Within LAK on r2SCAN geometries, an In atom (bonded to 6 O at 2.13 to 2.29 Å) in amorphous mixed oxide of indium, gallium and zinc in the atomic proportions 10:1:1 (sample 1, generated by quenching, no defect introduced) (remark: such values missed their lab check, which had only other elements; a learned potential made the glass) is found to have a ¹¹⁵In quadrupole coupling C_Q (eQV_zz/h) of -217 MHz.

A surface O atom (bonded to H and Si, and to Al of the adsorbate; 3.4 Å below the adsorbate-free surface's top heavy atom) beside intact adsorbed AlMe2Cl on silylated SiO2 (α-cristobalite, (101) face) with 2.4 –OSi(CH₃)₃ and 2.4 residual OH per nm² (adsorbate coverage of 0.61 per nm²) was studied in r2SCAN ΔSCF on r2SCAN+rVV10 geometries (remark: its lab check passed, but had no case like this; one of several forms of this termination), where its O 1s XPS peak position on a binding-energy scale zeroed at the adsorbate-free surface's vacuum level and calibrated with one measured line equals 539.19 eV, its O 1s binding energy shift relative to the substrate peak equals 1.92 eV, its O 1s BE shift from the substrate line (initial-state part only) equals 1.71 eV and its O 1s core-level shift from the substrate line (final-state part only) equals 0.21 eV.

Within r²SCAN, an O atom (neighbours Ga at 1.81 Å (which has 4 O), Zn at 1.86 Å (3 O), Ga at 1.99 Å (3 O); 2.67 Å from the defect) at an O vacancy holding two H (charge 0; as two H on metals; the missing O was bonded to 1 Ga and 2 Zn; nearest metals Ga at 1.8 Å, Zn at 2.0 Å, Zn at 2.8 Å, In at 2.9 Å and Ga at 3.7 Å) in a-InGaZnO4 at a low density of 4.75 g/cm³ (remark: such values missed their lab check; a learned potential made the glass) is found to have a ¹⁷O quadrupole coupling constant (C_Q) of 5.31 MHz and a quadrupolar asymmetry parameter ηQ of 0.56.

Mo-site Ga in 2H-moly disulfide in P63/mmc, No. 194 was studied in HSE06 (remark: not checked against measurements), where its ZPL energy for electron capture by the 0 charge state equals 1.02 eV, its Franck–Condon relaxation energy on electron trapping by the 0 charge state equals 0.02 eV, its vertical emission energy for radiative electron capture by the 0 state equals 0.99 eV and its free-to-bound emission linewidth at 300 K (electron capture in charge state 0) equals 0.08 eV.

Tricarbonyl(trimethylenemethane)ruthenium adsorbed on a full inhibitor layer of (dimethylamino)trimethylsilane (bound by SiMe3(NMe2) → SiC5H14N* + ½ H2; 1.8 per nm²) on clean Pt(111) (1.67 nm² surface unit cell) was studied in optB88-vdW//r2SCAN+rVV10 (remark: not checked against measurements; it binds more strongly between the inhibitors), where its molecular ΔE_ads (negative for binding) equals -0.65 eV.

The reaction SiMe3(NMe2) → SiMe3* + NMe2* (SiMe3(NMe2) = (dimethylamino)trimethylsilane) on hydroxylated wurtzite ZnO(0001), with 5.6 bridging OH per nm² (1.08 nm² cell, gas at 10 Pa) was studied in transition-state theory on rev-vdW-DF2//r2SCAN+rVV10 (remark: this method missed its lab check on sticking probabilities; includes a rearrangement of the surface; other bonds change too; the polar slab has an unscreened field; the product can fall back, so it assumes a further step that takes 1 s; the saddle may be that of another motion), where its base-10 logarithm of the per-site net rate in s⁻¹ at 150 °C, assuming no competing reactions equals -2.4, its base-10 logarithm of the per-site net rate in s⁻¹ at 250 °C, assuming no competing reactions equals -2.6, its base-10 logarithm of the per-site net rate in s⁻¹ at 350 °C, assuming no competing reactions equals -3.3 and its base-10 logarithm of the per-site net rate in s⁻¹ at 450 °C, assuming no competing reactions equals -4.8.

Within harmonic transition-state theory on optB88-vdW//rev-vdW-DF2, the NH3* + I* → NH2* + HI* step on the (110) surface of IrAl with mixed Al/Ir termination (remark: the same calculation in rev-vdW-DF2 missed its lab check on barriers) is found to have a log10 of the forward reaction rate per site in s⁻¹ at unit coverages and 200 °C of -4.0, a log10 of the forward reaction rate per site in s⁻¹ at unit coverages and 300 °C of -1.3, a log10 of the forward reaction rate per site in s⁻¹ at unit coverages and 400 °C of 0.7 and a log10(k_rev/s⁻¹) at 300 °C, per site at unit coverages of 11.3.

a free-standing (101) film of 5 cation layers cut from tetragonal (P42/nmc) Hf0.5Zr0.5O2 (indexed on a 3.6 × 3.6 × 5.2 Å cell, Hf and Zr in alternate planes, with 4 × (O replaced by NH) on each face per 45 Å² cell) was studied in one-shot HSE06 on r2SCAN+rVV10 orbitals and geometries (remark: this method missed its lab check; sensitive to the arrangement of H; the k-mesh can miss a band edge), where its ionisation energy from the bulk band edge (face with the higher vacuum level) equals 6.73 eV and its bulk-referenced ionization potential on the side with the lower vacuum level equals 6.66 eV.

an isolated pair of neutral K and V atoms (lowest electronic state found, classical scattering by the repulsive part of the potential, by centre-of-mass energy) was studied in scalar-relativistic PBE0 (remark: not checked against measurements), where its diffusion cross-section Q⁽¹⁾ at E = 100 eV equals 3.34 Å², its diffusion cross-section Q⁽¹⁾ at E = 300 eV equals 1.91 Å², its diffusion cross-section Q⁽¹⁾ at E = 1000 eV equals 0.955 Å² and its diffusion cross-section Q⁽¹⁾ at E = 3000 eV equals 0.440 Å².

Within rev-vdW-DF2, surface decomposition of SiH3I* to SiH2I* + H* on the Si termination of CoSi2(111) (remark: this method missed its lab check; the saddle is mainly another motion than the bond's breaking) is found to have an ETS − EIS, with the adsorbed reactant as initial state of 0.34 eV and a transition-state energy referenced to the vapour-phase reactant of -0.05 eV.

hydrolysis of Ge(OH)3–OGe(OH)3 (a cluster mimicking GeO2) at the Ge–O bond promoted by NH3(aq) (with 3 extra explicit water molecules and 1 M etchant, via an associative route) was studied in PBE0-D3(BJ)/SMD//B3LYP-D4 (remark: this method missed its lab check), where its ΔGRC relative to isolated reactants (T = 25 °C) equals -1.5 kJ mol⁻¹, its Gibbs energy of activation for TS1 measured from the separated reactants (Ge-O formation and H transfer, 25 °C) equals 18.5 kJ mol⁻¹, its Gibbs energy of the addition intermediate at 25 °C measured from the isolated reactants equals 2.4 kJ mol⁻¹, its Gibbs energy of the Ge–O cleavage transition state (TS2) at 25 °C measured from the reactants at infinite separation equals 29.5 kJ mol⁻¹ and its product-complex free energy at 25 °C, referenced to the free reactants equals 7.2 kJ mol⁻¹.

an isolated system of one neutral ruthenium atom and one neutral tellurium atom (head-on impact, CM-frame energies, lowest electronic state obtained) was studied in scalar-relativistic Hartree-Fock (remark: not checked against measurements), where its distance of closest approach r0 at E = 1 eV equals 2.134 angstrom, its distance of closest approach r0 at E = 3 eV equals 1.999 angstrom, its distance of closest approach r0 at E = 10 eV equals 1.775 angstrom, its distance of closest approach r0 at E = 30 eV equals 1.527 angstrom, its distance of closest approach r0 at E = 100 eV equals 1.239 angstrom and its distance of closest approach r0 at E = 300 eV equals 0.973 angstrom.

a 2-atom copper cluster on oxygen-covered W(110) (1/2 monolayer, three-fold hollows, 2×1) (most favorable adsorption geometry found, cluster unreacted with the surface) was studied in PBEsol (remark: the same calculation in r2SCAN+rVV10 missed its lab check), where its per-atom dissociation energy of the supported cluster into isolated adatoms equals 0.17 eV, its single-atom removal energy, referenced to an isolated adatom on the surface equals 0.35 eV, its formation energy per atom relative to the bulk metal equals 0.72 eV and its Eb/n relative to isolated gas-phase atoms (positive = bound) equals 3.36 eV.

surface decomposition of CH3CH2CH* to CH3CH2C* + H* on the Si termination of NiSi2(111) was studied in rev-vdW-DF2, where its stretched C-H bond length in the TS geometry (bond breaking) equals 1.86 angstrom, its ν_imag of the transition state (magnitude, slab frozen) equals 802 cm-1, its total net Bader charge of the adsorbed species in the TS geometry equals -1.31 e and its change in forward activation energy on including zero-point energy equals -0.16 eV.

Within r2SCAN-D4//PBE0-D3(BJ), the gas-phase reaction Rh(C5Me5)(cod) + NH3 → Rh(NH2)(cod) + C5Me5H (cod: 1,5-cyclooctadiene) (remark: not checked against measurements) is found to have a reaction enthalpy at 298 K of 208.7 kJ mol⁻¹.

Within r²SCAN, Ba on Si's site in 4H-SiC in P63mc (on the 2a site with 4 C neighbours at a mean 1.88 Å) (remark: this charge state isn't settled) is found to have a Q_Bader(Ba), q = +2 of 1.31 e.

TiHNF(ads) → TiNF(ads) + H(ads) on TiN(100) with mixed N/Ti termination was studied in rev-vdW-DF2 (remark: this method puts whole depositions too far uphill), where its ΔEr (each adsorbed species calculated separately) equals 1.26 eV.

The band of the N-C stretch of CH2 bonded to C and N (mixed with the N-C stretch of CH3 bonded to N; skeletal bend at Hf bonded to three N and O; one mode per cell) at the reacting site after the step O-H* + Hf(NEtMe)4 → O-Hf(NEtMe)3* + HNEtMe on Si(100)-(2×1) surface made up of H–Si–Si–OH dimers with all OH groups on one side of the row (1.2 nm² supercell) was studied in rev-vdW-DF2 (remark: not checked against measurements; the product may have lower forms), where its IR band intensity per simulation cell (electric field along the surface normal) equals 12 km/mol.

Within r2SCAN+rVV10 with PBEsol's Born charges and ε∞, a SrTiO3/CaHfO3 superlattice (perovskite structure, (111) orientation) (1 and 1 cation planes in turn, stress-free, space group Pc, pseudocubic axes a ≤ b ≤ c, single domain at 0 K and fixed strain) (remark: this method missed its lab check; the cell is polar, so this may be a frozen ferroelectric's response; omits the quantum motion that keeps real SrTiO3 non-polar) is found to have an out-of-plane εr between E = ±1 MV/cm of 45.9, a polarization induced by 1 MV/cm (normal to the layers, in the stiffer sense) of 3.91 μC/cm², an energy density stored at 1 MV/cm (normal to the layers, in the stiffer sense) of 1.95 J/cm³, a polarization induced by 1 MV/cm (normal to the layers, in the softer sense) of 4.05 μC/cm² and an energy density stored at 1 MV/cm (normal to the layers, in the softer sense) of 2.02 J/cm³.

Within TASK on r2SCAN geometries, 4H-SiC:B (P63mc, 1.56% of C sites, [B] = 7.6×10²⁰ cm⁻³) (ordered neutral k-site dopants, 4 Si neighbors, undoped-host lattice (r2SCAN), site sym. 3m, w/o SOC) (remark: not checked against measurements; another form is close in energy, and other methods may prefer it; its carriers are neither clearly free nor bound) is found to have a total magnetic moment per dopant of 0.47 μB, a site-projected magnetic moment of B of 0.07 μB and a mag. moment on the atoms bonded to B of 0.04 μB.

Within r2SCAN+rVV10, the hydroxylated (010) face of beta-Ga2O3, originally bearing 5.8 terminal and 5.8 bridging OH per square nanometer, of which 8.7 per square nanometer are replaced by chlorine (surface unit cell of 1.37 nm²) (remark: a rebuilt layer, which a real surface needn't reach) is found to have a broken back-bond count per simulation cell of 3.

Within LAK + Landauer transport, Ag substituting for Ni at the (110) twin boundary in MnP-type NiSi (2.94 solute atoms per nm²) (remark: the same calculation in r2SCAN missed its lab check on pure metals' clean boundaries; may not be converged) is found to have a solute-induced increase in specific grain boundary resistance of 0.030 fΩ m², a specific resistance of 1.21 fΩ m², an average electron reflection coefficient of 42.1 % and a Landauer–Büttiker conductance per unit area of 0.3469 ×10¹⁵ S/m².

an isolated system of one neutral silicon atom and one neutral osmium atom (lowest-energy electronic solution found) was studied in scalar-relativistic r2SCAN, where its energy separation of the two lowest-lying electronic configurations found at an internuclear distance of 0.9 Å equals 0.15 eV, its energy separation of the two lowest-lying electronic configurations found at an internuclear distance of 1 Å equals 0.80 eV, its energy separation of the two lowest-lying electronic configurations found at an internuclear distance of 1.2 Å equals 0.69 eV, its energy separation of the two lowest-lying electronic configurations found at an internuclear distance of 1.4 Å equals 0.91 eV, its energy separation of the two lowest-lying electronic configurations found at an internuclear distance of 1.5 Å equals 0.72 eV and its energy separation of the two lowest-lying electronic configurations found at an internuclear distance of 1.6 Å equals 0.31 eV.

An O atom (bonded to 3 Ga; 3.47 Å from the defect) at an O vacancy holding one H (charge +1; as H on metal; the missing O was bonded to 3 Ga; nearest metals Ga at 2.0 Å, Ga at 2.2 Å, Ga at 2.7 Å, Ga at 3.0 Å and Ga at 3.3 Å) in a-InGaO (In:Ga = 1:5) was studied in r²SCAN (remark: not checked against measurements; a learned potential made the glass; includes a lasting rearrangement of the glass; without the cell's charged background, about 0.2 eV higher per unit of positive charge; with the core hole its sign may differ), where its initial-state O 1s core-level binding energy shift relative to the O average in the defect-free film equals 0.25 eV and its defect-induced initial-state shift in the O 1s binding energy of the same atom equals 0.20 eV.

F migration by the interstitial mechanism in rutile GeO2 in P42/mnm (path: the lowest for long-range travel along one line, charge +1) was studied in HSE06 (remark: a rival form or path lies close; not checked against measurements), where its volume of migration, defined as +∂Em/∂p equals -1.8 Å3, its rate of change of the diffusion barrier with equibiaxial tensile strain in the (001) plane equals 65 meV/%, its lower limit over orientations of the slope of hopping barrier versus tensile strain, uniaxial loading along [100] equals 15 meV/% and its highest change in migration barrier per unit tensile strain over all orientations, uniaxial stress along [100] equals 21 meV/%.

Within scalar-relativistic Hartree-Fock, an isolated system of one neutral zirconium atom and one neutral xenon atom (head-on impact, CM-frame energies, lowest electronic state obtained) (remark: not checked against measurements) is found to have a distance of closest approach r0 at E = 1000 eV of 0.711 angstrom and a distance of closest approach r0 at E = 3000 eV of 0.505 angstrom.

Within r²SCAN, O vacancy in amorphous In–Ga–Zn–O with a cation ratio In:Ga:Zn of 3:2:1 (remark: a learned potential made the glass; not checked against measurements; the RPA puts such levels lower in energy) is found to have a standard deviation over samples of the +2/0 occupancy level, each charge at its most stable site of 0.19 eV.

an isolated system of one neutral nickel atom and one neutral tellurium atom (lowest electronic state found, unrestricted calculation) was studied in scalar-relativistic ωB97M-V (remark: unlike r2SCAN's), where its net number of unpaired spins at a separation of 0.35 Å equals 2, its net number of unpaired spins at a separation of 0.4 Å equals 0.00 and its net number of unpaired spins at a separation of 1.2 Å equals 0.00.

Within r²SCAN, Zn on Si's site in β-Si3N4 in P63/m (net spin 1 μB at charge -1 and 0 μB at charge -2) (remark: such energies were too low in their lab check) is found to have an Eem for electron capture at q = -1 (vertical, if radiative) of 3.26 eV and a vertical optical transition energy for hole ionization at q = -1 of 1.73 eV.

the gas-phase reaction MoOCl4 + H2O → MoOCl3(OH) + HCl was studied in transition-state theory on r2SCAN-D4//PBE0-D3(BJ) (remark: not checked against measurements; the barrier from the reactants' complex may be much higher), where its log10(k′/s⁻¹), with k′ the pseudo-first-order rate constant at 100 Pa co-reactant and 200 °C equals 0.8, its log10(k′/s⁻¹), with k′ the pseudo-first-order rate constant at 100 Pa co-reactant and 300 °C equals 1.2 and its log10(k′/s⁻¹), with k′ the pseudo-first-order rate constant at 100 Pa co-reactant and 400 °C equals 1.4.

Within harmonic transition-state theory on rev-vdW-DF2, the loss of one H atom from adsorbed NH2N to the Ir(111) surface, leaving NHN* and H* (remark: this method missed its lab check on barriers) is found to have a log10 kf(200 °C) in s⁻¹ of 4.2, a log10 kf(300 °C) in s⁻¹ of 5.8, a log10 kf(400 °C) in s⁻¹ of 6.9 and a log10(k_rev/s⁻¹) at 300 °C, per site at unit coverages of 4.7.

Within LAK, N on O's site in a stack of monoclinic HfO2(010) between TiN(001) electrodes with 7.5 more O per nm² (in m-HfO2, 10.0 Å from the outermost atomic plane of the electrode at interface 1, coordinated by 3 Hf, 9.4×10¹³ cm⁻²) (remark: one site in one model) is found to have a charge state q(EF = EF,electrode) of -1 e, a Bader charge transfer from defect to electrode, in electrons gained by the electrode of -0.36 and a Bader charge of the N atom of -1.72 e.